crystal  space group  system  method  remark  result
a-InGaZnO (In:Ga:Zn = 1:3:2)  -  random O atom, undefected  LAK with a full core hole on r²SCAN geometries  such values missed their lab check; a learned potential made the glass  O K-edge XAS onset energy averaged over 64 sites (at a cross section of 0.25 Mb, broadened by 1 eV, aligned to the experimental ZnO peak) 532.34 eV; minimum O K-edge absorption onset over 64 sites (cross-section threshold 0.25 Mb, 1 eV broadening, calibrated to the measured ZnO peak) 531.23 eV; photon energy at which the O K-edge absorption cross-section rises to 0.25 Mb (highest of 64 sites, 1 eV broadening, calibrated on the experimental ZnO peak) 533.26 eV; 1σ scatter of the O K-edge XAS onset over 64 sites 0.45 eV; O K-edge XANES onset at 0.25 Mb (mean of the 17 sites with 2 Ga and 1 Zn nearest neighbours, broadened by 1 eV, energy scale aligned to the measured ZnO peak) 532.58 eV; O K-edge onset for O bonded to 3 Ga (σ = 0.25 Mb, 1 eV broadening, calibrated to expt. ZnO peak, avg. of 7 sites) 532.90 eV
Nb5B6  Cmmm  with the a axis shorter than b  r²SCAN + SOC  not checked against measurements  ρ₀λ product along a (constant mean free path approximation) 11.7 ×10⁻¹⁶ Ω m²; ρ₀λ product along b (constant mean free path approximation) 12.5 ×10⁻¹⁶ Ω m²; ρλ along the c axis at constant λ 14.1 ×10⁻¹⁶ Ω m²; direction-averaged ρ₀λ product (constant mean free path approximation) 12.7 ×10⁻¹⁶ Ω m²